DFT results

BaScS2 in R-3m by r2SCAN => calculated VBM–CBM gap 0.0 eV
WTeO6 in No. 148 by r²SCAN+U+rVV10 => calculated VBM–CBM gap 2.6 eV
ZnLa3SrLiSb2O12 in No. 7 by HSE06 => calculated VBM–CBM gap 5.0 eV
AuLaO2 in No. 166 by HSE06 => calculated VBM–CBM gap 3.8 eV